Computed values

SrCaGaSn in Amm2
functional: DFT-r2SCAN
Ga 4s electron count per atom (filled states): 1.5
normalized first moment of the occupied Ga 4s projected density of states about EF: -5.77 eV
Ga 4p electron count per atom (filled states): 2.8
normalized first moment of the occupied Ga 4p projected density of states about EF: -1.54 eV
Sn 5s electron count per atom (filled states): 1.5
normalized first moment of the occupied Sn 5s projected density of states about EF: -7.07 eV

ScRhGa in P-62m
functional: DFT-r2SCAN
Ga 4p electron count per atom (filled states): 2.2
normalized first moment of the occupied Ga 4p projected density of states about EF: -2.96 eV

SrPdIn2Si in I4mm
functional: DFT-r2SCAN
Si 3p electron count per atom (filled states): 3.1
normalized first moment of the occupied Si 3p projected density of states about EF: -2.69 eV

MnPdPtGa in I-4m2
functional: DFT-r2SCAN
Mn 3d electron count per atom (filled states): 5.5
normalized first moment of the occupied Mn 3d projected density of states about EF: -3.44 eV
Pd 4d electron count per atom (filled states): 9.3
normalized first moment of the occupied Pd 4d projected density of states about EF: -3.65 eV
Pt 5d electron count per atom (filled states): 9.1
normalized first moment of the occupied Pt 5d projected density of states about EF: -3.92 eV